First-principles data

crystal	symmetry	method	theoretical E_onset − Eg [eV]	photon energy at which the direct absorption coefficient reaches 10 μm⁻¹ [eV]	α_direct at λ = 589 nm [per μm]	limiting efficiency of a 0.5-micrometre-thick solar cell based on the direct absorption spectrum [%]
Cu2MnS4Ti	#121	r²SCAN shifted to the HSE06 gap	0.10	2.30	2.0	21.7
NbVO4	Cmm2	r²SCAN+U shifted to the HSE06 gap	0.76	2.75	0.00	6.3
CoMg2N2	#12	r²SCAN shifted to the HSE06 gap	0.15	2.52	0.00	14.1
O2V	#1	r²SCAN+U shifted to the HSE06 gap	0.12	2.24	3.2	22.0
Ba2O6PuSb	#87	r²SCAN shifted to the HSE06 gap	0.10	2.92	0.00	7.3
AsBeCs	#12	r²SCAN+rVV10 shifted to the HSE06 gap	0.48	2.78	0.00	9.3
Bi2CdEuRb2	#115	r²SCAN+rVV10 shifted to the HSE06 gap	0.07	1.04	10	22.2
ordered MnTe0.75Se0.25	#187	r²SCAN shifted to the HSE06 gap	0.45	2.29	3.0	17.3
InTe2Y	#10	r²SCAN+rVV10 shifted to the HSE06 gap	0.60	2.08	11	17.0
K2WCl4F2	C2/m	r²SCAN+U+rVV10 shifted to the HSE06 gap	1.61	3.62	0.00	3.3
Ba2MgP2	#72	r²SCAN+rVV10 shifted to the HSE06 gap	0.06	2.42	4.7	29.4
Na2CaThSe4	P2/m	r²SCAN+rVV10 shifted to the HSE06 gap	0.73	3.64	0.00	2.2
I6SbSrTl	#149	r²SCAN shifted to the HSE06 gap with spin–orbit coupling	0.37	2.66	0.00	12.4
tetragonal BiIO	#129	r²SCAN+rVV10 shifted to the HSE06 gap	0.52	3.53	0.00	5.7
AgF8KTl2	#47	r²SCAN shifted to the HSE06 gap	0.41	4.75	0.86	17.0
YbBr2	Pnnm	r²SCAN shifted to the HSE06 gap with spin–orbit coupling	0.03	3.14	0.00	9.5